DFT results

transition-state theory on RPBE with r²SCAN+rVV10's prefactor gives a single Ni atom adsorbed at the B step edge (triangular microfacet) of Cu(111) (remark: the same calculation in r2SCAN+rVV10 missed its lab check on barriers; the prefactor is assumed, and may be tenfold off; only a scale, as the barrier is under 3 kT) a rate constant k(250 °C) per path for descent of the step by the exchange mechanism of 2.4e+11 s⁻¹ and a rate constant k(400 °C) per path for descent of the step by the exchange mechanism of 3.9e+11 s⁻¹. transition-state theory on RPBE with r²SCAN+rVV10's prefactor predicts that a single Al adatom at an A-type step on Al(111) with 50% Cu in the edge row, at every other site (remark: the same calculation in r2SCAN+rVV10 missed its lab check on barriers; the added element's arrangement is assumed; the prefactor is assumed, and may be tenfold off; only a scale, as the barrier is under 3 kT) has a rate constant k(25 °C) per path for descent of the step by the exchange mechanism of 2.9e+12 s⁻¹, a rate constant k(100 °C) per path for descent of the step by the exchange mechanism of 3e+12 s⁻¹, a rate constant k(250 °C) per path for descent of the step by the exchange mechanism of 3.1e+12 s⁻¹ and a rate constant k(400 °C) per path for descent of the step by the exchange mechanism of 3.1e+12 s⁻¹. transition-state theory on PBEsol predicts that a lone Ni adatom at a square-microfaceted A step on Ti(0001) (remark: the same calculation in r2SCAN+rVV10 missed its lab check on barriers; the program warned about an electronic state; the prefactor is assumed, and may be tenfold off) has a rate constant k(25 °C) per path for descent of the step by the exchange mechanism of 640000 s⁻¹, a rate constant k(100 °C) per path for descent of the step by the exchange mechanism of 1.4e+07 s⁻¹, a rate constant k(250 °C) per path for descent of the step by the exchange mechanism of 4.6e+08 s⁻¹ and a rate constant k(400 °C) per path for descent of the step by the exchange mechanism of 3.2e+09 s⁻¹. transition-state theory on PBEsol gives a single Mg adatom at a B step (with a triangular microfacet) of Pd(111) (remark: the same calculation in r2SCAN+rVV10 missed its lab check on barriers; the program warned about an electronic state; the prefactor is assumed, and may be tenfold off) a rate constant k(25 °C) per path for descent of the step by the exchange mechanism of 1.1e+06 s⁻¹, a rate constant k(100 °C) per path for descent of the step by the exchange mechanism of 2.1e+07 s⁻¹, a rate constant k(250 °C) per path for descent of the step by the exchange mechanism of 6.3e+08 s⁻¹ and a rate constant k(400 °C) per path for descent of the step by the exchange mechanism of 4.2e+09 s⁻¹. transition-state theory on RPBE with PBEsol's prefactor predicts that a single Co atom adsorbed at the B step edge (triangular microfacet) of Ru(0001) (remark: the same calculation in r2SCAN+rVV10 missed its lab check on barriers; the prefactor is assumed, and may be tenfold off) has a rate constant k(25 °C) per path for descent of the step by the exchange mechanism of 0.55 s⁻¹, a rate constant k(100 °C) per path for descent of the step by the exchange mechanism of 200 s⁻¹, a rate constant k(250 °C) per path for descent of the step by the exchange mechanism of 170000 s⁻¹ and a rate constant k(400 °C) per path for descent of the step by the exchange mechanism of 7.3e+06 s⁻¹. transition-state theory on PBEsol with r²SCAN+rVV10's prefactor gives a lone Hf adatom at a square-microfaceted A step on Ir(111) (remark: the same calculation in r2SCAN+rVV10 missed its lab check on barriers; the prefactor is assumed, and may be tenfold off) a rate constant k(25 °C) per path for descent of the step by the exchange mechanism of 0.018 s⁻¹, a rate constant k(100 °C) per path for descent of the step by the exchange mechanism of 12 s⁻¹, a rate constant k(250 °C) per path for descent of the step by the exchange mechanism of 20000 s⁻¹ and a rate constant k(400 °C) per path for descent of the step by the exchange mechanism of 1.2e+06 s⁻¹. transition-state theory on RPBE with r²SCAN+rVV10's prefactor gives a single Au atom adsorbed at a close-packed step of Ag(100) (remark: the same calculation in r2SCAN+rVV10 missed its lab check on barriers; the prefactor is assumed, and may be tenfold off) a rate constant k(25 °C) per path for descent of the step by the exchange mechanism of 24000 s⁻¹, a rate constant k(100 °C) per path for descent of the step by the exchange mechanism of 930000 s⁻¹, a rate constant k(250 °C) per path for descent of the step by the exchange mechanism of 6.1e+07 s⁻¹ and a rate constant k(400 °C) per path for descent of the step by the exchange mechanism of 6.1e+08 s⁻¹. transition-state theory on r²SCAN+rVV10 with PBEsol's prefactor gives a single Co atom adsorbed at a close-packed step of V(110) (remark: this method missed its lab check on barriers; the adatom is metastable, as it's lower once it enters or rearranges the surface; the program warned about an electronic state; functionals disagree on its spin; the prefactor is assumed, and may be tenfold off) a rate constant k(25 °C) per path for descent of the step by the exchange mechanism of 3.1e+06 s⁻¹, a rate constant k(100 °C) per path for descent of the step by the exchange mechanism of 4.7e+07 s⁻¹, a rate constant k(250 °C) per path for descent of the step by the exchange mechanism of 1e+09 s⁻¹ and a rate constant k(400 °C) per path for descent of the step by the exchange mechanism of 5.8e+09 s⁻¹.